{"formula": "Hf4InN", "sg": "P2/m", "case": "dilute W solute", "xc": "r2SCAN", "tungsten heat of solution [eV]": 0.94, "ΔH_sol(W) at saturation [eV]": 1.16, "V(cell with one W solute) − V(pristine cell) [Å^3]": -5.4}
{"formula": "C4 Nb1 Ta5", "sg": "C2/m", "case": "tungsten dissolved at low concentration", "xc": "r2SCAN", "tungsten heat of solution [eV]": 0.39, "ΔH_sol(W) at saturation [eV]": 0.39, "V(cell with one W solute) − V(pristine cell) [Å^3]": -2.4}
{"formula": "Zr3AlC", "sg": "Cmcm", "case": "dilute W solute", "xc": "r2SCAN", "tungsten heat of solution [eV]": 1.13, "ΔH_sol(W) at saturation [eV]": 1.32, "V(cell with one W solute) − V(pristine cell) [Å^3]": -2.6}
{"formula": "C3 N4 Zr8", "sg": "C2/m", "case": "tungsten dissolved at low concentration", "xc": "r2SCAN", "tungsten heat of solution [eV]": 2.31, "ΔH_sol(W) at saturation [eV]": 2.31, "V(cell with one W solute) − V(pristine cell) [Å^3]": -6.0}
{"formula": "Co2 Fe1 Mn1", "sg": "P4/mmm", "case": "tungsten dissolved at low concentration", "xc": "r2SCAN", "tungsten heat of solution [eV]": -0.05, "ΔH_sol(W) at saturation [eV]": -0.05, "V(cell with one W solute) − V(pristine cell) [Å^3]": 6.4}
{"formula": "Mg1 Ni1 Si2", "sg": "P21/m", "case": "tungsten dissolved at low concentration", "xc": "r2SCAN", "tungsten heat of solution [eV]": 1.52, "ΔH_sol(W) at saturation [eV]": 2.34, "V(cell with one W solute) − V(pristine cell) [Å^3]": 11.0}
{"formula": "Hf2 N2 Sc1", "sg": "Immm", "case": "tungsten dissolved at low concentration", "xc": "r2SCAN", "tungsten heat of solution [eV]": 2.04, "ΔH_sol(W) at saturation [eV]": 2.24, "V(cell with one W solute) − V(pristine cell) [Å^3]": -5.1}
{"formula": "Rh1 Ru6 Ta5", "sg": "Immm", "case": "tungsten dissolved at low concentration", "xc": "r2SCAN", "tungsten heat of solution [eV]": -0.12, "ΔH_sol(W) at saturation [eV]": -0.12, "V(cell with one W solute) − V(pristine cell) [Å^3]": 1.8}
{"formula": "Co1 Fe1", "sg": "Fd-3m", "case": "tungsten dissolved at low concentration", "xc": "r2SCAN", "tungsten heat of solution [eV]": 1.11, "ΔH_sol(W) at saturation [eV]": 1.11, "V(cell with one W solute) − V(pristine cell) [Å^3]": 5.7}
{"formula": "C2 Si1 V4", "sg": "Cmcm", "case": "tungsten dissolved at low concentration", "xc": "r2SCAN", "tungsten heat of solution [eV]": 0.37, "ΔH_sol(W) at saturation [eV]": 0.37, "V(cell with one W solute) − V(pristine cell) [Å^3]": 2.1}
{"formula": "C6 Hf1 Ta5", "sg": "C2/m", "case": "tungsten dissolved at low concentration", "xc": "r2SCAN", "tungsten heat of solution [eV]": 0.47, "ΔH_sol(W) at saturation [eV]": 0.83, "V(cell with one W solute) − V(pristine cell) [Å^3]": -1.6}
{"formula": "C1 V2", "sg": "Pbcn", "case": "tungsten dissolved at low concentration", "xc": "r2SCAN", "tungsten heat of solution [eV]": 0.14, "ΔH_sol(W) at saturation [eV]": 0.17, "V(cell with one W solute) − V(pristine cell) [Å^3]": 2.4}